Simulation summary

LaSc2N3 [P-3] by r²SCAN => magnetization M 0.00 μ_B/atom
(0001) Cr6Ti5HfGe6 surface [No. 189] by r²SCAN => surface energy per unit area 1.98 J/m2